BaCdCu4O6 (space group Pmm2) by LDA → density of states within about 0.4 eV of the Fermi energy 0.307 states/eV per atom
S4TiZr (space group P2/m) by HSE06+D3 → mean atomic volume 21.2 Å³/atom
Br2CsNa (space group P4/nmm) by PBEsol → lowest zone-center optical phonon frequency (negative if imaginary) 21.72 1/cm
AlB2-type B2Mo, uniaxially strained by -0.5% along [1-100] by r2SCAN → average Poisson strain 0.145 %